Computed values

barium cobalt platinum nitride Ba<sub>2</sub>CoPtN (P4/mmm, No. 123), P = 2 GPa by DFT (r2SCAN) => density of states N(E) averaged over approximately E<sub>F</sub> ± 0.4 eV 0.327 states/eV per atom, largest atomic spin magnetic moment 1.418 Bohr magnetons
nickel vanadium oxide NiVO<sub>4</sub> (C2/m, No. 12), +3% [010] uniaxial strain by DFT-PBEsol => density of states N(E) averaged over approximately E<sub>F</sub> ± 0.4 eV 0.382 states/eV per atom, largest atomic spin magnetic moment 0.000 Bohr magnetons
CuPbSiP<sub>3</sub> (Cm, No. 8) by DFT (r2SCAN) => density of states N(E) averaged over approximately E<sub>F</sub> ± 0.4 eV 0.196 states/eV per atom
yttrium niobium selenide Y<sub>6</sub>NbSe<sub>12</sub> (R-3, No. 148), (0001) plane strained biaxially by -3% by DFT (r2SCAN) => density of states N(E) averaged over approximately E<sub>F</sub> ± 0.4 eV 0.420 states/eV per atom, strain-induced change in total energy 15.99 meV per atom, mean in-plane stress (negative in compression) -3.194 GPa
Mo-W-Pt-Cu compound Mo<sub>2</sub>WPt<sub>6</sub>Cu<sub>3</sub> (Cmmm, No. 65), (001) plane strained biaxially by +1% by DFT (r2SCAN) => density of states N(E) averaged over approximately E<sub>F</sub> ± 0.4 eV 0.533 states/eV per atom, strain-induced change in total energy 2.781 meV per atom, mean in-plane stress (negative in compression) 2.836 GPa
Sc8FeCu2 (C2/m) by DFT (r2SCAN) => density of states N(E) averaged over approximately E<sub>F</sub> ± 0.4 eV 0.690 states/eV per atom
magnesium indium manganese sulfide Mg<sub>2</sub>In<sub>3</sub>MnS<sub>8</sub> (R-3m, No. 166), P = 1 GPa by DFT-PBEsol => density of states N(E) averaged over approximately E<sub>F</sub> ± 0.4 eV 0.178 states/eV per atom, spin polarization near E<sub>F</sub> 57.04 %, largest atomic spin magnetic moment 3.629 Bohr magnetons
AlB2-type MnB2 (P6/mmm), +3.38% shear strain between [1-100] and [0001] by OFR2 => density of states N(E) averaged over approximately E<sub>F</sub> ± 0.4 eV 0.211 states/eV per atom, largest atomic spin magnetic moment 2.644 Bohr magnetons; vs observed: unstrained MnB2 (P6/mmm): ordered moment 2.6 μB (for Mn, 77 K)
Fe<sub>2</sub>TeS<sub>6</sub> (P4<sub>2</sub>/mnm, No. 136), P = 10 GPa by rSCAN => density of states N(E) averaged over approximately E<sub>F</sub> ± 0.4 eV 0.457 states/eV per atom, spin polarization near E<sub>F</sub> -27.60 %, largest atomic spin magnetic moment 1.593 Bohr magnetons
ordered Au<sub>2</sub>Al<sub>0.5</sub>Ga<sub>0.5</sub> (Pmc2<sub>1</sub>, No. 26) by DFT (r2SCAN) => density of states N(E) averaged over approximately E<sub>F</sub> ± 0.4 eV 0.216 states/eV per atom
Au-In compound AuIn<sub>2</sub> (Pnma, No. 62), (100) plane strained biaxially by -0.8% by DFT (r2SCAN) => density of states N(E) averaged over approximately E<sub>F</sub> ± 0.4 eV 0.365 states/eV per atom, strain-induced change in total energy 0.960 meV per atom, mean in-plane stress (negative in compression) -0.659 GPa
Mg-Al compound Mg<sub>2</sub>Al (Pnma, No. 62) by OFR2 => density of states N(E) averaged over approximately E<sub>F</sub> ± 0.4 eV 0.383 states/eV per atom, E − E(C2/c) 13.16 meV per atom